Computed values

r2SCAN with HSE06 band edges predicts that a native O interstitial in Ca₂O₈Se₃ (space group #2) (growth conditions most conducive to defect formation) (remark: further charges may be stable) has a defect formation energy with E_F halfway between the VBM and CBM of 1.12 eV.
r2SCAN+rVV10 gives MnCrS4 (space group P2/m) a Mn local moment of 3.06 μB and a Cr local moment of 2.51 μB.
r2SCAN with HSE06 band edges gives an Al-on-Mg substitution in Mg₃O₆Te (space group #148) (remark: further charges may be stable) a no. of unpaired e⁻ (charge +1) of 0.00 and a no. of unpaired e⁻ (charge 0) of 1.
r2SCAN meta-GGA predicts that the (011̄2) surface of F₃Rh (space group #167) (a half layer of F termination above F and Rh) has an occupied surface-state energy relative to the VBM of 0.34 eV, an E_CBM − E_SS (lowest unoccupied surface state) of 0.64 eV and an azimuthally averaged tensile surface stress of 0.5 N/m.
r2SCAN+rVV10 gives a neutral Se monovacancy in SSeW (space group #164) (at the Se-rich extreme) a formation enthalpy of 2.79 eV.
r2SCAN meta-GGA gives the (111̄) surface of Al₁₁GaMg₁₇ (space group #8) (a half layer of Mg termination above 2 Al, Mg, 2 Mg, Mg and GaAl₂) a work function of 3.80 eV.
r2SCAN meta-GGA gives the (001) surface of CaO₈P₂SnSr (space group #11) (Sn termination above O, from the bulk band edges) a conduction band minimum below the vacuum level of 1.19 eV.
r2SCAN+U predicts that the (100) surface of FeIn(AsO4)2 (space group I-4m2) (ending in 2 O over FeInAs2O4) has a surface relaxation Δz of the outer O atoms (relative to the slab center, outward positive) of -0.01 Å.
r2SCAN meta-GGA gives the (001) surface of EuSn (space group #63) (a half layer of EuSn termination above EuSn) an E_surf of 0.82 J m⁻².
r2SCAN meta-GGA predicts that the (010) surface of Pt₅Ti₃ (space group #72) (a half layer of Pt termination above a half layer of Pt and Ti) has an azimuthally averaged tensile surface stress of 0.3 N/m.
r2SCAN+rVV10 predicts that the (010) surface of Ag₂CdSSnTe₃ (space group #8) (Ag termination above 2 Te, from the bulk band edges) has a conduction band minimum below the vacuum level of 5.16 eV.
r2SCAN meta-GGA gives a neutral Gd monovacancy in weberite-type Gd₃NbO₇ (space group #63) (8g site at (0.23, 0.27, 0.25), under Gd-rich conditions) a formation enthalpy of 11.82 eV.
r2SCAN with HSE06 band edges gives interstitial Hg in Hg2ZnS3 (space group Cmc21) (remark: further charges may be stable) a (2+/+) CTL above the VBM of 1.23 eV, a (2+/+) CTL below the CBM of 0.02 eV, a (+/0) CTL above the VBM of 1.25 eV and a donor ionization energy (+/0) of 0.01 eV.
r2SCAN+rVV10 with HSE06 band edges gives a Li-on-Hg substitution in HgMgSe₄Zn₂ (space group #121) (growth conditions most conducive to defect formation) (remark: further charges may be stable) an energy of formation for net charge +1 with the electron chemical potential at the VBM of 1.54 eV, an energy of formation for net charge 0 with the electron chemical potential at the VBM of 0.92 eV and an energy of formation for net charge -1 with the electron chemical potential at the VBM of 1.14 eV.
r2SCAN meta-GGA gives a random solid solution of MoₓMn₁₋ₓB (x = 0.733) (space group #63) an enthalpy of mixing of 28.6 meV atom⁻¹, a regular solution parameter Ω of 0.292 eV per shared site, a net spin magnetization of 0.39 μB per atom, a density of 7.96 g/cc and an excess volume relative to Vegard's law of 2.4 %.
r2SCAN meta-GGA gives the (110) surface of Cr2Al (space group I4/mmm) (ending in Cr2Al over Cr2Al) an on-site magnetic moment μ of the outermost Cr atoms of 3.08 μB.
HSE06 hybrid DFT predicts that a random solid solution of GaP₁₋ₓAsₓ (x = 0.364) (space group #216) has a calculated band gap in the presence of spin-orbit coupling of 2.07 eV, a calculated lowest direct bandgap of 2.23 eV and a calculated bowing constant of the band gap of 0.20 eV.
DD-RSH-CAM predicts that H at an interstitial site in F₆IrY (space group #148) has a (+/-) CTL above the VBM of 4.20 eV and a (+/-) CTL below the CBM of 4.11 eV.
HSE06 hybrid DFT gives H at an interstitial site adjacent to H at an interstitial site in α-quartz O₂Si (space group #154) (remark: the host may rearrange around H_i–H_i(-2)) a total magnetic moment in charge state -2 of 0 μB.
r2SCAN meta-GGA predicts that a neutral Au monovacancy in AlAuLa (space group #62) (at the Au-rich extreme) (remark: ends as Al on Au's site beside a vacancy of Al) has a formation enthalpy of 2.11 eV.
HSE06 hybrid DFT gives the (001) surface of CdCu₂GeSe₃Te (space group #8) (a half layer of Cu termination above 2 Se, from the bulk band edges) a conduction band minimum below the vacuum level of 4.51 eV.
r2SCAN with HSE06 band edges predicts that a F-on-O substitution in Li₄O₅W (space group #2) (Wyckoff 2i, x = 0.28, y = 0.01, z = 0.25, growth conditions giving the defect its lowest formation energy) (remark: further charges may be stable) has an energy of formation for net charge +1 with the electron chemical potential at the VBM of -3.18 eV, an energy of formation for net charge 0 with the electron chemical potential at the VBM of 0.74 eV and an energy of formation for net charge -1 with the electron chemical potential at the VBM of 5.33 eV.
r2SCAN with HSE06 band edges gives Se on the Zn site in defect chalcopyrite Ga₂Se₄Zn (space group #82) a (2+/+) CTL above the VBM of 0.18 eV, a (2+/+) CTL below the CBM of 2.34 eV, a (+/0) CTL above the VBM of 0.67 eV, a donor ionization energy (+/0) of 1.85 eV, an acceptor ionization energy (0/-) of 1.80 eV and a (0/-) CTL below the CBM of 0.71 eV.
r2SCAN+rVV10 predicts that AsSn (space group #12) has a formation energy relative to the convex hull of 11 meV atom⁻¹, a cohesive energy (E_coh) of 3.35 eV per atom, a density of 5.76 g/cc and a ΔE_f with SOC of -0.081 eV per atom.
r2SCAN meta-GGA gives the (110) surface of CuInSSe (space group #9) (Se termination above In, from the bulk band edges) a conduction band minimum below the vacuum level of 4.85 eV.
HSE06 hybrid DFT gives Cu migration by the interstitial mechanism in HfO2 (monoclinic, charge +1) (remark: this method missed its lab check) a migration energy barrier E_m within the (1 0 0) plane of 1.90 eV.
r2SCAN+rVV10 with HSE06 band edges gives Te vacancy in Ag2Al2TeSe3 (space group C2) a (2+/0) CTL above the VBM of 0.58 eV, a (2+/0) CTL below the CBM of 1.61 eV, an acceptor ionization energy (0/-) of 1.53 eV, a (0/-) CTL below the CBM of 0.67 eV, a (-/2-) CTL above the VBM of 2.06 eV and a (-/2-) CTL below the CBM of 0.14 eV.
HSE06 hybrid DFT gives the (101̄2) surface of BiO₆RuSb (space group #163) (2 O termination above 2 O and RuSb, from the bulk band edges) a conduction band minimum below the vacuum level of 4.21 eV.
r2SCAN meta-GGA predicts that a random solid solution of Cu₂Zn₀.₂₅Co₀.₇₅GeS₄ (space group #121) has a formation enthalpy of -0.48 eV per atom.
r2SCAN meta-GGA predicts that the (111) surface of Ba₂O₂RuSe₂ (space group #12) (O termination above Se, from the bulk band edges) has a conduction band minimum below the vacuum level of 3.04 eV.
r2SCAN meta-GGA gives the (001) surface of beta-Fe2O(PO4) (space group I41/amd) (ending in half a plane of Fe over 2 O) an azimuthally averaged tensile surface stress of -0.4 N/m.
r2SCAN+rVV10 with HSE06 band edges predicts that a Nb-on-Mo substitution in 3R-MoSe₂ (growth conditions most conducive to defect formation) has a defect formation energy with E_F halfway between the VBM and CBM of -0.37 eV.